First-principles data

At the r2SCAN meta-GGA level, BaSrNF [#160] shows an enthalpy of formation of -2.04 eV/atom.

According to r2SCAN meta-GGA, Zr4Si7Ge [#8] has an electronic DOS in a window of about ±0.4 eV centered on the Fermi energy of 0.269 states/eV per atom, a maximum zone-centre vibrational frequency of the computational cell of 431.5 cm-1 and an alloy formation enthalpy from the Cmcm parent compounds ZrSi2 and ZrGe2 of 8.414 meV/atom.

At the r2SCAN meta-GGA level, ZrPt2Ga [#194] shows an electronic DOS in a window of about ±0.2 eV centered on the Fermi energy of 0.456 states/eV per atom.

According to PET-OMAD-S (machine-learned potential), RhPdZn2 [P4/mmm] has a frequency of the lowest Γ-point optical mode (negative values denote imaginary frequencies) of 82.30 cm-1.

At the DFT (PBEsol) level, Be3CdSeTe3 [R3m] shows an elastic stiffness c13 of 31.24 GPa, an elastic stiffness c33 of 128.3 GPa, an elastic stiffness c44 of 25.52 GPa, a νH of 0.272, a polycrystalline longitudinal sound velocity of 4.225 km s⁻¹ and an aggregate shear-wave velocity VS of 2.365 km s⁻¹.

According to PET-MAD-S 1.6 (machine-learned potential), In2Al2As3Sb [#160] has a frequency of the lowest Γ-point optical mode (negative values denote imaginary frequencies) of 34.45 cm-1.

According to DD-RSH-CAM, In2SnBr2I2 [C2/m] has a calculated energy band gap of 1.71 eV.

According to r2SCAN meta-GGA, Zr2As [I4/mmm] has an electronic DOS in a window of about ±0.2 eV centered on the Fermi energy of 0.569 states/eV per atom.